Simulation summary

RPBE//rev-vdW-DF2 gives OH on Si-terminated NiSi2(111) (remark: the same calculation in rev-vdW-DF2 missed its lab check) a formation energy (against H2O(g) and H2(g)) of -0.86 eV.